Simulation summary

According to r2SCAN+rVV10, the gallium sulfide Ga2S3 (#166) has a shortest Ga–S distance of 2.33 Å.
At the r²SCAN level, the palladium platinum sulfide Pd3PtS4 (#84) shows a shortest Pd–S distance of 2.33 Å and a shortest Pt–S distance of 2.34 Å.
According to r²SCAN, SnTa2O6 (C2/c) has a shortest Ta–O distance of 1.87 Å and a shortest Sn–O distance of 2.16 Å.
At the r²SCAN level, the barium yttrium oxide Ba3Y4O9 (#155) shows a shortest Y–O distance of 2.21 Å and a shortest Ba–O distance of 2.66 Å.
At the r²SCAN level, the gadolinium vanadium oxide GdVO4 (#141) shows a shortest V–O distance of 1.71 Å and a shortest Gd–O distance of 2.34 Å.
At the r²SCAN level, TiNi3-type ThPd3 shows a first-neighbor distance r(Pd–Pd) of 2.80 Å and a shortest Th–Pd distance of 2.94 Å.
At the r2SCAN+rVV10 level, the tantalum vanadium telluride TaVTe4 (#10) shows a shortest V–Te distance of 2.74 Å and a shortest Ta–Te distance of 2.78 Å.
At the r2SCAN+rVV10 level, the cadmium iodide CdI (#164) shows a first-neighbor distance r(Cd–Cd) of 2.66 Å and a shortest Cd–I distance of 2.96 Å.
At the r2SCAN+rVV10 level, La2GeBrCl (#156) shows a shortest La–Cl distance of 2.93 Å, a shortest La–Ge distance of 3.05 Å and a shortest La–Br distance of 3.11 Å.
At the r2SCAN+rVV10 level, hexagonal Sb2Te (P-3m1) shows a first-neighbor distance r(Sb–Sb) of 2.92 Å and a shortest Sb–Te distance of 3.01 Å.
At the r2SCAN+rVV10 level, CdSnSCl2 (#63) shows a shortest Cd–S distance of 2.55 Å, a shortest Sn–S distance of 2.65 Å and a shortest Cd–Cl distance of 2.72 Å.
According to r²SCAN, the scandium telluride Sc2Te (#62) has a shortest Sc–Te distance of 2.86 Å.
According to r2SCAN+rVV10, Ca2CuAl (R3m) has a shortest Cu–Al distance of 2.48 Å, a shortest Ca–Al distance of 3.12 Å and a shortest Ca–Cu distance of 3.12 Å.
At the r2SCAN+rVV10 level, NaGeP (#160) shows a shortest Ge–P distance of 2.40 Å and a shortest Na–P distance of 2.99 Å.
At the r²SCAN level, Sr2ZnO3 (Pnma) shows a shortest Zn–O distance of 1.96 Å and a shortest Sr–O distance of 2.48 Å.
At the r2SCAN+rVV10 level, SrLaPd (Cmcm) shows a first-neighbor distance r(Pd–Pd) of 2.98 Å, a shortest La–Pd distance of 3.01 Å and a shortest Sr–Pd distance of 3.30 Å.
According to r²SCAN, weberite-type Gd3NbO7 (#20) has a shortest Nb–O distance of 1.92 Å and a shortest Gd–O distance of 2.24 Å.
At the r2SCAN+rVV10 level, GeSb4Se4 (P-3m1) shows a shortest Sb–Se distance of 2.80 Å, a shortest Ge–Se distance of 2.82 Å and a first-neighbor distance r(Sb–Sb) of 2.85 Å.
According to r²SCAN, MgTa2O6 (P42/mnm) has a shortest Ta–O distance of 1.97 Å and a shortest Mg–O distance of 2.08 Å.
At the r2SCAN+rVV10 level, In4AsP3 (P-43m) shows a shortest In–P distance of 2.56 Å and a shortest In–As distance of 2.61 Å.
At the r²SCAN level, Te2O5 (#4) shows a shortest Te–O distance of 1.86 Å.
According to r²SCAN, η-Ta2N3 (Pnma) has a shortest Ta–N distance of 2.09 Å.
According to r2SCAN+rVV10, the barium chloride BaCl4 (#2) has a first-neighbor distance r(Cl–Cl) of 2.07 Å and a shortest Ba–Cl distance of 3.08 Å.
At the r²SCAN level, the zirconium iron silicide Zr4Fe4Si7 (#139) shows a first-neighbor distance r(Si–Si) of 2.37 Å, a shortest Fe–Si distance of 2.39 Å and a shortest Zr–Si distance of 2.76 Å.
According to r²SCAN, the lanthanum yttrium sulfide LaYS3 (#11) has a shortest Y–S distance of 2.64 Å and a shortest La–S distance of 2.87 Å.
At the r²SCAN level, Mn3O5 (P-1) shows a shortest Mn–O distance of 1.86 Å.
At the r²SCAN level, Hf3Co8Cu (R3m) shows a first-neighbor distance r(Co–Co) of 2.39 Å, a shortest Hf–Co distance of 2.69 Å and a shortest Co–Cu distance of 2.71 Å.
At the r²SCAN level, Ce2Pd2Pb intermetallic (#127) shows a first-neighbor distance r(Pd–Pd) of 2.79 Å, a shortest Ce–Pd distance of 2.94 Å and a shortest Pd–Pb distance of 3.15 Å.
At the r²SCAN level, Ti5NbO12 (C2/m) shows a shortest Ti–O distance of 1.92 Å and a shortest Nb–O distance of 1.98 Å.
At the r²SCAN level, HfFeP (Pnma) shows a shortest Fe–P distance of 2.36 Å and a shortest Hf–P distance of 2.63 Å.
According to r²SCAN, Si3C (#115) has a shortest Si–C distance of 1.99 Å and a first-neighbor distance r(Si–Si) of 2.27 Å.
According to r2SCAN+U, the titanium vanadium oxide TiVO3 (#161) has a shortest Ti–O distance of 1.90 Å and a shortest V–O distance of 2.07 Å.